[PBEsol] Sr2Pd2In3 (C2/m), (001) surface, 13.9 Å film: vacuum work function = 3.75 eV
[r2SCAN] (11-20)-oriented Ta2Nb2CN surface (P3m1, #156), 4.7 Å thick film: vacuum work function = 3.49 eV
[PBEsol] VNbO4 (I41/a), (001) surface, 7.6 Å film: vacuum work function = 4.53 eV
[r2SCAN] (010)-oriented Sc2FeSi2 surface (C2/m, #12), 7.9 Å thick film: vacuum work function = 4.02 eV
[r2SCAN] BaFe2H6, thin film exposing the (10-11) face, ≈9-Å-thick layer, indices in the ordered crystal's lattice basis: vacuum work function = 3.68 eV
[r2SCAN] Fe2NiTe2, vanadium incorporated on the Fe sublattice in a sheet, site fraction 1/8 (remark: doubtful): vacuum work function = 4.30 eV
[HSE06] (11-20)-oriented Na2Ta2SeS3 surface (P3m1, #156), 5.1 Å thick film (remark: doubtful): vacuum work function = 3.50 eV
[HSE06] Ir2InGa (P4/mmm), (110) surface, 12.6 Å film: vacuum work function = 4.81 eV
[r2SCAN] Ba5ZnIn2, thin film exposing the (010) face, around 7 Å in thickness, indices relative to the ordered structure's axes, outermost Ba exchanged for La: vacuum work function = 2.48 eV
[vdW-DF2] (010)-oriented Mg2NiGa3 surface (Cmcm, #63), 8.5 Å thick film: vacuum work function = 4.12 eV
[r2SCAN] La8AgSn2 (C2/m), (010) surface, 8.0 Å film: vacuum work function = 2.97 eV
[SOGGA] (110)-oriented VRu2Zn surface (Fm-3m, #225), 4.2 Å thick film: vacuum work function = 4.78 eV
[r2SCAN] (11-20)-oriented BaSrPt2Ga2 surface (P-3m1, #164), 6.5 Å thick film: vacuum work function = 2.94 eV
[r2SCAN] (101)-oriented Hf8Sn surface (I4/mmm, #139), 7.8 Å thick film: vacuum work function = 3.53 eV
[LDA] TiCuGeSi (P4/nmm), (101) surface, 10.0 Å film: vacuum work function = 5.15 eV
[LDA] TaPd2, thin film exposing the (001) face, thickness of about 12 Å, with substitution of the outermost Pd by Ni: vacuum work function = 5.44 eV